DFT results

compound & space group & method & result \\
\hline
orthorhombic Bi2S2ICl & Pmm2, no. 25 & r2SCAN+rVV10 & hole effective mass along [100] 0.63 m0; hole effective mass along [010] 0.67 m0; hole effective mass along c 0.89 m0 \\
tetragonal strontium thioaluminate & I422, no. 97 & DFT (r2SCAN) & valence-band hole effective mass within the ab plane 1.2 m0; hole effective mass along c 2.1 m0 \\
orthorhombic C6H16Cl2N12O & Cmc21, no. 36 & r2SCAN+rVV10 & hole effective mass along c 5.2 m0 \\
rhombohedral PbZr(BO3)2 & R-3c, no. 167 & DFT (r2SCAN) & valence-band hole effective mass within the ab plane 3.2 m0; hole effective mass along c 3.1 m0 \\
Ti4OTe9I4 & C2/c & r2SCAN+rVV10 & hole effective mass along [010] 1.7 m0; mh* at 5° from [101] 7.4 m0; mh* at 5° from [10−1] 12 m0 \\
tetragonal Cs2EuCl4 & I4/mmm, no. 139 & r2SCAN+rVV10 & valence-band hole effective mass within the ab plane 14 m0 \\
LiSr3TaO6 & R-3c & DFT (r2SCAN) & valence-band hole effective mass within the ab plane 4.7 m0; hole effective mass along c 2.3 m0 \\
triclinic C15H14BrMnN2O3S & P-1, no. 2 & r2SCAN+rVV10 & effective mass of holes at 11° to the b-axis 24 m0; valence-band hole effective mass at an angle of 11° to the reciprocal axis a* 41 m0 \\
orthorhombic Tl2SbF5 & Cmcm, no. 63 & r2SCAN+rVV10 & hole effective mass along [100] 1.1 m0; hole effective mass along [010] 2.7 m0; hole effective mass along c 3.2 m0 \\
monoclinic K3Er(SO4)3 & Pc, no. 7 & DFT (r2SCAN) & mh at 7° to [001] 43 m0 \\
tetragonal AgZn2BO4 & I-42m, no. 121 & DFT (r2SCAN) & valence-band hole effective mass within the ab plane 1.1 m0; hole effective mass along c 7.4 m0 \\
monoclinic Na3Mg2NpSe6 & C2/m, no. 12 & DFT (r2SCAN) & hole effective mass along [100] 3.1 m0; hole effective mass along [010] 6.3 m0; mh* (⊥ ab plane) 44 m0 \\